We ran HSE06 on BaPtSb₂ (P2/m) and found that its formation energy is -0.94 eV/atom. When HfSeH₂ (R-3m) is calculated with SCAN+rVV10, the formation energy is -0.83 eV/atom. When Cs₂PbZn₂Se₃S (Cm) is calculated with r²SCAN+rVV10, the formation energy is -1.06 eV/atom. When YScCu₂ (Fm-3m) is calculated with vdW-DF3-opt2, the formation energy is -0.28 eV/atom. When CaMg₂P₂O₈ (P-3) is calculated with LDA (remark: doubtful: it includes the strain energy of another functional's geometry), the formation energy is -3.04 eV/atom. When ordered Ga₂.₅In₁.₅N₃As (P3m1) is calculated with WC (remark: doubtful: it includes the strain energy of another functional's geometry), the formation energy is -0.09 eV/atom. We ran MACE-MPA-0 (machine-learned potential) on ordered AgAlS₁.₅Te₀.₅ (C2) and found that its formation energy is -0.64 eV/atom. We ran RPA@r²SCAN on TiNi₂ (Fd-3m) and found that its formation energy is -0.32 eV/atom. We ran PET-MAD-S 1.6 (machine-learned potential) on InAl₅P₄Sb₂ (P3m1) and found that its formation energy is -0.45 eV/atom. When Cu₂CdGeSe₂Te₂ (C2) is calculated with HSE06 (remark: doubtful: it includes the strain energy of another functional's geometry), the formation energy is -0.37 eV/atom. We ran SCAN on ZrNiCuAl (P-6m2) (remark: doubtful: it includes the strain energy of another functional's geometry) and found that its formation energy is -0.60 eV/atom. When RuGe₂ (Pnnm) is calculated with r²SCAN+rVV10 (remark: doubtful: it includes the strain energy of another functional's geometry), the formation energy is -0.05 eV/atom.